Q: What does B1WC give for PbCdSe2 [P3m1]?
A: The theoretical energy band gap is 1.45 eV.

Q: What does M11 give for orthorhombic In5AlAs4Sb2 [Pmm2]?
A: The theoretical energy band gap is 4.35 eV.

Q: What does DD-PBE0 give for tetragonal PbMgPF [P4/nmm] (cell parameters taken from BaMgPF)?
A: The theoretical energy band gap is 1.45 eV.

Task: estimate the HSE result for hexagonal ordered Si0.5Sn0.5 [P6_3mc].
Answer: theoretical energy band gap 0.78 eV

Task: estimate the HSE result for CeSb5 [C2/m].
Answer: theoretical energy band gap 0.00 eV

Task: estimate the HSE result for triclinic Si4CSn2Ge [P1].
Answer: theoretical energy band gap 0.00 eV

Task: estimate the DD-RSH-CAM result for tetragonal CdTe [P4_2/mnm] (shear strain of +1.12% between the [001] and [110] directions).
Answer: theoretical energy band gap 1.69 eV
When unstrained CdTe (F-43m) is measured, the band gap is 1.47 eV (direct).

Q: What does B1WC give for orthorhombic RbKMg2BiSb [Pmm2]?
A: The theoretical energy band gap is 1.41 eV.

Task: estimate the HSEsol result for triclinic C18H14O2Se2 [P-1] (P = 4 GPa).
Answer: theoretical energy band gap 0.79 eV

Q: What does GGA-PBEsol give for ScGeNO2 [Imma]?
A: The theoretical energy band gap is 1.16 eV.

Task: estimate the HSE result for monoclinic BeAg2GeSe4 [C2].
Answer: theoretical energy band gap 1.71 eV

Q: What does PBEsol+DMFT give for hexagonal YRh3Si2 [P6/mmm]?
A: The theoretical energy band gap is 0.00 eV.